{"formula": "RbSnS3", "sg": "P-1", "xc": "r2SCAN+rVV10", "band centre from the valence band top (filled shells, S 3p) [eV]": -2.15}
{"formula": "Rb2Gd2Te3S", "sg": "P3m1", "xc": "r2SCAN+rVV10", "band centre from the valence band top (filled shells, Te 5s) [eV]": -10.04, "electrons per atom (filled shells, Te 5p)": 4.8, "band centre from the valence band top (filled shells, Te 5p) [eV]": -1.65, "electrons per atom (filled shells, S 3p)": 4.9, "band centre from the valence band top (filled shells, S 3p) [eV]": -2.57}
{"formula": "La3NiFeS7", "sg": "P63", "xc": "r²SCAN", "band centre from the valence band top (filled shells, Fe 3d) [eV]": -3.77, "electrons per atom (filled shells, S 3p)": 4.8, "band centre from the valence band top (filled shells, S 3p) [eV]": -2.28}
{"formula": "Cs3La2BiSe6", "sg": "C2/m", "xc": "r2SCAN+rVV10", "band centre from the valence band top (filled shells, Bi 6s) [eV]": -9.61, "electrons per atom (filled shells, Bi 6p)": 2.2, "electrons per atom (filled shells, Se 4p)": 4.9, "band centre from the valence band top (filled shells, Se 4p) [eV]": -1.06}
{"formula": "KPbCuBr5", "sg": "C2/c", "xc": "r2SCAN+U+rVV10", "band centre from the valence band top (filled shells, Cu 3d) [eV]": -3.50, "electrons per atom (filled shells, Br 4p)": 5.5, "band centre from the valence band top (filled shells, Br 4p) [eV]": -1.85}
{"formula": "Ba2GdInS5", "sg": "Cmc21", "xc": "r2SCAN+rVV10", "band centre from the valence band top (filled shells, In 5s) [eV]": -6.08, "electrons per atom (filled shells, In 5p)": 1.6, "electrons per atom (filled shells, S 3p)": 5.0, "band centre from the valence band top (filled shells, S 3p) [eV]": -1.46}
{"formula": "PaSBr3", "sg": "C2/m", "xc": "r2SCAN+rVV10", "band centre from the valence band top (filled shells, Br 4p) [eV]": -1.97}
{"formula": "KTlCuCl3", "sg": "Cmcm", "xc": "r2SCAN+rVV10", "band centre from the valence band top (filled shells, Cu 3d) [eV]": -0.78, "electrons per atom (filled shells, Cl 3p)": 5.6, "band centre from the valence band top (filled shells, Cl 3p) [eV]": -3.73}